## tetragonal Mg2AuGaSe4 [I-42m, No. 121], neutral vacancy on the Ga sublattice, calculated in a cell of 32 atoms
r²SCAN results
maximum local spin moment: 0.117 μB

## tetragonal HfZrO4 [I4_1/a, No. 88], neutral vacancy on the O sublattice, vs. pure elements, 24 atoms/cell
LDA results
remark: doubtful: it includes the strain energy of another functional's geometry
energy of formation: 7.0 eV

## orthorhombic SrSnS2 [Pmn2_1, No. 31]
SevenNet-l3i5 (machine-learned potential) results
volume per atom: 27 Å^3/atom

## tetragonal Ca4GeP [P4/mmm, No. 123], Cd incorporated on the Ca sublattice, substitution level 1/16
r2SCAN+SOC results
near-Fermi-level density of states (DOS, window half-width ≈ 0.4 eV): 0.400 states/eV per atom

## tetragonal SrTiO3 [I4/mcm, No. 140]
PBEsol results
formation energy: -3.3 eV per atom
experiment: SrTiO3 (Pm-3m): formation enthalpy = -398.9 kcal/mol

## tetragonal Rh3Cu [I4/mmm, No. 139], Ag incorporated on the Cu sublattice, with 10% silver
LDA results
near-Fermi-level density of states (DOS, window half-width ≈ 0.4 eV): 1.494 states/eV per atom

## tetragonal MgY2Ag [P4/mmm, No. 123], (110)-oriented surface, 7.8 Å thick film
r²SCAN results
γ_surf: 1.1 J m⁻²

## rhombohedral CrAlF6 [R-3, No. 148], (11-20)-oriented surface, 12.4 Å thick film
SevenNet-0 (machine-learned potential) results
γ_surf: 0.8 J m⁻²

## 4Hb-TaS2 [P63/mmc], Gd substituting for Ta (site 2 of 2), 6.25% Gd
mTASK results
maximum local spin moment: 6.796 μB

## Bi2S2Se, neutral antisite Bi on the S sublattice in a sheet, calculated in a cell of 35 atoms
r²SCAN results
remark: doubtful
workfunction: 6.2 eV

## delta-WN [P-6m2, No. 187], La incorporated on the W sublattice, with 12.5% lanthanum
r²SCAN results
near-Fermi-level density of states (DOS, window half-width ≈ 0.4 eV): 0.418 states/eV per atom

## orthorhombic Ga6P3As2Sb [Pmm2, No. 25]
r²SCAN results
cell length a: 3.985 Å
b: 3.985 Å
unit-cell edge length c: 16.90 Å